Computed values

crystal	symmetry	functional	result	lab value
TiIn2BaF8	P2/m	r2SCAN+U	electron mass (at 2° from a) 2.6 m_e; electron mass (at 2° from the normal to the ab plane) 4.2 m_e; electron mass (along b) 5.9 m_e	-
SiCl3F	Pnma	r2SCAN+SOC	r2SCAN gap with the coupling 6.53 eV	-
AlAu4Mg2Ba	R-3m	r²SCAN	field gradient Vzz (Ba) -3.74 ×10²¹ V/m²; field gradient's asymmetry (Ba) 0.00; quadrupole coupling size (Ba) 21.3 MHz; highest NQR line (Ba) 10.7 MHz; field gradient Vzz (Mg) 0.97 ×10²¹ V/m²; field gradient's asymmetry (Mg) 0.00	-
monoclinic lutetium oxide	-	HSE06	computed band gap 5.72 eV	Lu2O3 (Ia-3): band gap 5.5 eV